Simulation summary

HfTaSi (P-62m), (11-20) surface / r2SCAN meta-GGA / surface energy 2.48 J/m2